Formula; Space group; System; Functional; Result; observed
monoclinic V2ClF5; No. 12; -; r2SCAN+rVV10; volume 15 Å³ per atom; -
orthorhombic Na2Cu2PH; No. 59; -; DFT-HSE06; volume 20 Å³ per atom; -
orthorhombic TlBr; No. 63; -; DFT-PBE; "density 6.43 g/cm³; energy above competing phases 21 meV/atom; cohesive energy 2.55 eV/atom"; "TlBr (CsCl type, Pm-3m): density 7.453 g/cm³ (powder, 301 K, X-ray diffraction); TlBr (Pm-3m): cohesive energy 111.5 kcal/mol (experimental atomization energy per formula unit)"
orthorhombic Li2MgSiO4; No. 74; -; r2SCAN+U; computed least direct gap 5.04 eV; -
monoclinic BSO4F; No. 9; -; DFT-PBE; magnetic moment 0.0 μB per atom; -
tetragonal KCN; No. 99; -; DFT-HSE06; computed band gap 5.7 eV; -
Ac6AgIn2; P-62m; -; DFT-r2SCAN; volume 38 Å³ per atom; -
U3Pt3Sb4; I-43d; -; DFT-PBE; "density 12.76 g/cm³; energy above competing phases -79 meV/atom; cohesive energy 5.22 eV/atom; states at Fermi level 1.55 per eV per atom"; -
orthorhombic Ta2Ru3Pd3; No. 47; -; DFT-r2SCAN; "density 13.84 g/cm³; energy above competing phases 52 meV/atom; cohesive energy 6.21 eV/atom; states at Fermi level 0.61 per eV per atom"; -
orthorhombic BaBeF4; No. 62; -; PBE0; "computed least direct gap 10.73 eV; density 4.41 g/cm³"; -
tetragonal GeBrCl; No. 99; -; rev-vdW-DF2; density 3.47 g/cm³; -
tetragonal TlBi2O4Br; No. 123; -; HSE06 with spin-orbit coupling; "excess of the least direct gap over the band gap by HSE06 with spin-orbit coupling 0.76 eV; narrowing of HSE06's band gap by spin-orbit coupling 0.21 eV"; -
monoclinic Mg2VO3; No. 12; -; DFT-r2SCAN; volume 10 Å³ per atom; -
LiMgF3; R3c; -; an optimally tuned hybrid; computed band gap 13.8 eV; -
rhombohedral Cs4Sn3Br12; No. 160; -; DFT-HSE06; computed least direct gap 1.15 eV; -
tetragonal V2WRe2; No. 107; ISPIN = 1; DFT-r2SCAN; "shear modulus 149 GPa; Young's modulus 385 GPa"; -